Computed values

1. cubic NaInGe (space group #216): hybrid DFT (HSE06) calculated VBM–CBM gap 0.00 eV